First-principles data

We ran DFT-HSE06 on O interstitial in amorphous In-Ga-O (In:Ga = 1:5) (remark: a learned potential made the glass; not checked against measurements; a lower hop is often missed) and found that its standard deviation over sites of the lowest single-hop barrier (charge -2, the spare oxide ion moves on) is 0.29 eV.

When a single H trapped at an O vacancy in amorphous In–Sb–O with an In:Sb cation ratio of 5:1 is calculated with DD-PBE0 (remark: a learned potential made the glass; not checked against measurements; in r2SCAN it would probably ionise first at some sites), the site-to-site standard deviation of the minimum single-hop barrier from metal-bound H to a hydroxyl, q = +1 is 0.58 eV and the standard deviation over sites of the lowest single-hop migration barrier for H moving between metal atoms, charge state +1 is 0.65 eV.

When interstitial oxygen in low-density amorphous InGaZnO$_4$ (5.53 g/cm³) is calculated with HISS (remark: a learned potential made the glass; not checked against measurements; it may sooner change its charge at most sites; a lower hop is often missed), the standard deviation over sites of the lowest single-hop barrier (charge 0, the O-O bond passes to another pair of O) is 0.24 eV.

When Cl on O's site in amorphous In-Zn oxide (In:Zn = 1:3) is calculated with HSE06 (relaxed in HSE06) (remark: a learned potential made the glass; not checked against measurements; a lower hop is often missed; one hop doesn't show how mobile it is), the σ$_{site}$ of the lowest single-jump barrier for Cl migration, charge +1 is 0.84 eV.

When an O vacancy in amorphous In-Ga-Zn oxide (In:Ga:Zn = 4:2:3) is calculated with HISS (remark: a learned potential made the glass; not checked against measurements), the SD over sites of the lowest one-hop vacancy diffusion barrier, charge state +2 is 0.27 eV.

We ran DFT-HSE06 on H_i in a-In-Ga-Sn-O (In:Ga:Sn = 1:1:1) (remark: a learned potential made the glass; not checked against measurements; in r2SCAN it would probably ionise first at some sites; a larger cell would probably lower r2SCAN's barrier at some sites) and found that its site-to-site standard deviation of the minimum single-hop barrier from metal-bound H to a hydroxyl, q = -1 is 0.39 eV.

We ran HISS on O interstitial in amorphous Ga-Zn-O (Ga:Zn = 1:2) (remark: a learned potential made the glass; not checked against measurements; it may sooner change its charge at some sites; a lower hop is often missed) and found that its standard deviation over sites of the lowest single-hop barrier (charge -2, the spare oxide ion moves on) is 0.46 eV.